First-principles data

formula	symmetry	case	theory	lattice thermal conductivity within one 100 nm grain (a) [W/(m K)]	lattice thermal conductivity within one 100 nm grain (b) [W/(m K)]	lattice thermal conductivity within one 100 nm grain (c) [W/(m K)]
Ca2CuAlO5	#46	at a temperature of 600 K	r²SCAN	1.9	2.3	2.5